Simulation summary

Compound  Symmetry  System  Method  Remark  Result
bare CoSi2(111), ending in a Si-Co-Si trilayer  -  ordered monolayer of the thiol C12H26S (R-SH → RS* + ½ H2, R = dodecyl), molecular coverage 3.28 nm⁻², 2 per periodic cell  rev-vdW-DF2  this kind of calculation missed its lab check; such changes were mostly too negative  work function change upon coating -1.53 eV
In-Ga-Zn oxide (amorphous, 2:1:2 metal atomic ratio)  -  In atom (bonded to 6 O; 3.55 Å from the defect) at interstitial H (charge -1; as H on metal; nearest metals Zn at 1.6 Å, In at 1.9 Å, Ga at 3.4 Å, Zn at 3.5 Å and Zn at 3.5 Å)  HSE06 on r²SCAN geometries  such values missed their lab check, which had only other elements; a learned potential made the glass; usually not the lowest form at this charge  QCC C_Q for In-115 -313 MHz
In-Ga-Zn oxide (amorphous, 5:1:6 metal atomic ratio)  -  O atom (bonded to 1 In and 3 Zn; 3.43 Å from the defect) at an O vacancy (charge +2; the missing O was bonded to 4 Zn; nearest metals Zn at 2.0 Å, Zn at 2.1 Å, Zn at 2.1 Å, Zn at 2.3 Å and Ga at 3.3 Å)  DFT (r2SCAN)  such values missed their lab check; a learned potential made the glass; the sign means little, as η is near 1  NQCC C_Q for ¹⁷O 1.55 MHz; asymmetry parameter of the nuclear quadrupole interaction 0.91
4H-CSi  P6$_{3}$mc  C-site H, polytype 4H, site C(k), defect charge -1, H off-site after relaxation, free-carrier scattering excluded, directional avg.  PBEsol (partly with r²SCAN force constants) + T-matrix and Boltzmann transport  the same calculation in r2SCAN missed its lab check on dopants that give free carriers; the defect's scattering is probably a little low; from a small supercell, whose images affect the defect strongly; rough, as a distortion around the defect is nearly unstable  number density of defects degrading the 300 K lattice thermal conductivity by 10% 9.4e+17 cm⁻³; number density of defects degrading the 300 K lattice thermal conductivity by 50% 1.8e+19 cm⁻³